| compound | space group | functional | remark | result |
|---|---|---|---|---|
| InS | Pnnm | derived from HSE06 and from an estimate of the branch point (r2SCAN) | - | shifted branch-point energy relative to the valence band maximum 1.031 eV |
| film of P63/mmc PtSb(10-10) on Cmc21 Y3GaO6(110), lattice match 2 | - | r2SCAN+rVV10 | this method failed a lab check: work of separation | work of separation W_sep 0.605 J/m2 |
| NdNiGe3 | Cmmm | phonons alone in r2SCAN, at 300 K | - | mean free path of conduction electrons at 300 K with the r2SCAN meta-GGA 7.8 nm |
| film of P-1 Ca2V2O7(101) on C2/c Nb2O5(111) | - | r2SCAN+rVV10 | - | work of separation W_sep 0.956 J/m2; shortest distance across the interface 2.13 Å; potential step due to the interface dipole -0.944 eV |
| F-43m CdTe(111)B on P63/mmc MoTe2(0001) | - | r2SCAN+rVV10 | - | work of separation W_sep 0.206 J/m2; shortest distance across the interface 3.89 Å; potential step due to the interface dipole 0.00473 eV |
| film of P4/mmm NbIr(110) on Fm-3m Cu(100) | - | r2SCAN+rVV10 | - | work of separation W_sep 3.98 J/m2; shortest distance across the interface 2.49 Å; contact potential difference 0.0709 eV |
| I4/mmm In(101) on P63/m Si3N4(10-10) | - | r2SCAN+rVV10 | - | shortest distance across the interface 2.32 Å; potential step due to the interface dipole -1.36 eV |
| WZr on amorphous HfO2 | - | DFT-r2SCAN | a learned potential made the glass; this method failed a lab check: effective work function on HfO₂ | effective metal work function 3.52 eV |
| Pnma CoB(110) on Pnma YScO3(001) | - | r2SCAN+rVV10 | this method failed a lab check: work of separation | work of separation W_sep 2.44 J/m2 |
| Pbca PdSe2(001) on I41/amd BaCu2O2(001) | - | r2SCAN+rVV10 | - | work of separation W_sep 0.876 J/m2; shortest distance across the interface 2.39 Å; potential step due to the interface dipole 1.39 eV |
| film of C2/c SrGeO3(100) on Pnma MoO3(100), lattice match 2 | - | r2SCAN+rVV10 | - | work of separation W_sep 0.254 J/m2; shortest distance across the interface 2.59 Å; potential step due to the interface dipole -0.778 eV |
| film of Fm-3m NiO(100) on I4/mcm RbN3(112) | - | r2SCAN+rVV10 | - | work of separation W_sep 0.629 J/m2; shortest distance across the interface 2.12 Å; potential step due to the interface dipole 1.57 eV |